Q: What does GGA-PBEsol give for a neutral Se antisite on the S site (Se_S) (site 3 of 5) in CdZn5S5Se (Cm) (supercell size: 36 atoms)?
A: The calculated widest gap near the Fermi level is 1.373 eV and the calculated gap between filled and empty levels is 1.373 eV.